First-principles data

compound, space group, system, method, remark, result
"IrAl (CsCl prototype), Σ5 (310)[001] symmetric tilt GB, Ta on Ir site", -, one solute atom per 0.85 nm², DFT-PBEsol, not checked against measurements, Rice-Wang change in the work of separation per solute atom (negative if embrittling) (solute at its most stable site on either fracture surface) 0.16 eV
a-HfO2/a-InGaZnO4 stack, -, "O vacancy (charge +2; 0.9 Å into the amorphous InGaZnO4 from the interface; nearest its centre are O at 2.2 Å, O at 2.2 Å and O at 2.2 Å) in a stack", PBEsol on HSE06 geometries, atoms' shifts narrowly missed their lab check; one small model of the interface; includes a wider rearrangement of the stack, "initial-state O 1s binding-energy shift caused by the defect (one atom 2.2 Å from the defect's centre, the lower in value of 2 sorts there) 0.27 eV; initial-state O 1s binding-energy shift caused by the defect (mean over 2 atoms 2.2 Å from the defect's centre, the higher in value of 2 sorts there) 0.48 eV; initial-state Hf 4f binding-energy shift caused by the defect (one atom 2.3 Å from the defect's centre) 0.48 eV; initial-state Ga 2p binding-energy shift caused by the defect (one atom 2.4 Å from the defect's centre, the 3rd highest in value of 3 sorts there) 0.29 eV; initial-state Ga 2p binding-energy shift caused by the defect (one atom 2.4 Å from the defect's centre, the 2nd highest in value of 3 sorts there) 0.40 eV; initial-state Ga 2p binding-energy shift caused by the defect (one atom 2.4 Å from the defect's centre, the highest in value of 3 sorts there) 0.56 eV"
amorphous SiO2 of low density, -, "reaction Si-O + NH3 → Si-NH2 + H-O of one molecule with one Si-O bond, at the bond with the lowest transition state found", r2SCAN+rVV10, "barely checked against measurements; the glass is a bond-switching model; probably about 0.2 eV too low, to judge by coupled cluster on molecules", activation barrier (from the molecule's lowest state beside the bond) 1.42 eV
"Zn-substituted 4H-SiC (P63mc, 6.25% of Si atoms replaced, dopant density 3.0×10²¹ cm⁻³)", -, "periodic array of neutral dopants, site beside 4 C (hexagonal), at the undoped r2SCAN lattice, site symmetry 3m, no spin-orbit coupling", DFT (r2SCAN), "not checked against measurements; another form is close in energy, and other methods may prefer it; its carriers are neither clearly free nor bound", shift of the conduction band edge on doping (aligned at the host's cores) 0.289 eV; spectral weight kept by the conduction band edge 92 %; share of the conduction band edge on Zn 2.8 %; spin splitting of the conduction band edge (minority minus majority) 0.015 eV
reaction AlI* + H* → Al* + HI* on Al/Cu-terminated η2-CuAl(001) (axes b < c < a), -, -, harmonic transition-state theory on r2SCAN+rVV10//rev-vdW-DF2, "the same calculation in rev-vdW-DF2 missed its lab check on barriers; the path's real top is probably higher; probably too high; only an estimate, as no saddle converged", "log10 of the forward rate constant in s⁻¹ (200 °C, per site at unit coverages) -4.5; log10 of the forward rate constant in s⁻¹ (300 °C, per site at unit coverages) -1.3; log10 of the forward rate constant in s⁻¹ (400 °C, per site at unit coverages) 1.0; log10 of the backward rate constant in s⁻¹ (300 °C, per site at unit coverages) 13.1"
amorphous HfO2 on amorphous InGa3Zn2O8, -, O atom (bonded to 1 H at 0.97 Å and 2 Ga at 1.91 to 1.98 Å; bonded to the added H; 3.5 Å into the amorphous InGa3Zn2O8 from the interface) at an O vacancy with added 2 H (charge +2; 5.9 Å into the amorphous InGa3Zn2O8 from the interface) in a stack, hybrid DFT (HSE06), one small model of the interface; includes a wider rearrangement of the stack; atoms move off their sites; the passivant doesn't stay bonded at the defect, intrinsic-atomic-orbital (IAO) charge of O (ground state) -0.74 e
polar orthorhombic (Pca21) ZrO2 with Sr on 6.25% of the cation sites and compensating vacancies on 3.12% of the O sites, -, "clamped to the polar phase's (001) plane at +2% biaxial strain, in its own lowest orientation, one quasi-random Zr30Sr2O62 cell", DFT (LDA), not checked against measurements, shortest edge of the pseudocubic cell 4.964 Å; middle edge of the pseudocubic cell 5.122 Å; longest edge of the pseudocubic cell 5.338 Å
(010) surface of YF3, -, "ligand transfer F* + Sn(acac)2 → acac* + SnF(acac), which hands acac to a top Y atom (originally bonded to 8 F), 1.66 nm² cell", RPBE//r2SCAN+rVV10, not checked against measurements, energy of the most strongly bound state found (relative to the separated reactants) 0.21 eV; reaction energy (from the most strongly bound state found to the separated products) 0.00 eV
N2H4* → NH2NH* + H* on Ru(0001) with 3.1 Me-amd per nm², -, "1.59 nm² cell, Me-amd: N,N'-dimethylacetamidinate", r2SCAN+rVV10//rev-vdW-DF2, the same calculation in rev-vdW-DF2 missed its lab check on clean surfaces' barriers, activation barrier from the adsorbed reactant 0.84 eV; reverse activation barrier from the separately adsorbed products 1.75 eV
the reaction AlH2(N(CH3)2)* → AlH2* + N(CH3)2* on Al/Ru-terminated RuAl(110), -, -, r2SCAN+rVV10//rev-vdW-DF2, the same calculation in rev-vdW-DF2 missed its lab check; the slab's lower magnetic state isn't used, activation barrier from the adsorbed reactant 1.11 eV; energy of the transition state relative to the gas-phase reactant -3.21 eV
the reaction ScCp2Cl* + H* → ScCpCl* + CpH* on Al/Sc-terminated Al3Sc(111) precovered with 10.3 H per nm², -, 2.03 nm² cell, harmonic transition-state theory on optB88-vdW//rev-vdW-DF2, "the same calculation in rev-vdW-DF2 missed its lab check on clean surfaces' barriers; only an estimate, as no saddle converged; may be too fast, as any rise to the separated fragments isn't counted", "log10 of the forward rate constant in s⁻¹ (200 °C, per site at unit coverages) -3.5; log10 of the forward rate constant in s⁻¹ (300 °C, per site at unit coverages) -0.7; log10 of the forward rate constant in s⁻¹ (400 °C, per site at unit coverages) 1.3"
intermediate in the aqueous cleavage of the Si-O bond of Si(CH3)2(OH)-OSiH3 (a cluster model of a low-k organosilicate) by two HF, -, "3 further explicit waters, etchant at 1 mol/L, its parts already together, associative path; at this point: adduct", B3LYP-D4/C-PCM, -, Si-O distance (bond to the leaving group) 1.685 Å; Si-F distance (new bond) 1.810 Å; angle between the new bond and the bond to the leaving group 90 degrees
"supported Ru_4 cluster on NH2- and NH-covered β-Si3N4(10-10) (4.5 and 4.5 per nm², respectively)", -, -, r2SCAN+rVV10, "this method missed its lab check; reactions weren't searched for, so a lower one may exist", "energy of a form that breaks surface bonds, relative to the lowest intact form -0.28 eV"
Si(110) surface with each outermost Si atom capped by one H atom, -, "surface Si atom (bonded to 3 Si, and to Si of the adsorbate; level with the adsorbate-free surface's top heavy atom) beside the adsorbed product of the step Si-H* + SiH3(NiPr2) → Si-SiH3* + HNiPr2, coverage 0.80 per nm²", PBEsol ΔSCF on r2SCAN+rVV10 geometries, "its lab check passed, but had no case like this; the product may have lower forms", "core-level Si 2p3/2 binding energy (from the vacuum level of the adsorbate-free surface, calibrated to one measured line) 104.12 eV; core-level Si 2p3/2 binding-energy shift (relative to the substrate's own line) 0.09 eV"
magnesia, Fm-3m, "Sn-on-Mg substitution, neutral", r2SCAN + T-matrix, not checked against measurements, "lowest resonant phonon-scattering frequency (sharp or broad, from the scattering phase shifts) 3.8 THz"
0.5 ML O(3-fold hollow)/W(110)-(2×1), -, "O atom (bonded to 3 W of the surface; one of 2 alike) of reacted RuO4 (split into O2Ru (on W) and 2 × O (on W)), coverage 0.88 per nm²", RPBE ΔSCF on r2SCAN+rVV10 geometries, not checked against measurements; other products may be lower, "core-level O 1s binding-energy shift (relative to O bonded to Ru in gaseous RuO4, after adding the adsorbate-free surface's work function) -4.00 eV"